Q: What does HSE give for a (10-10)-oriented surface of Sc2AsS (space group R-3m, rhombohedral) (10.8 Å film)?
A: The calculated bandgap energy is 0.00 eV.

Q: What does HSE give for a (10-10)-oriented surface of InTeS2 (space group R-3m, rhombohedral) (6.5 Å film)?
A: The calculated bandgap energy is 0.00 eV.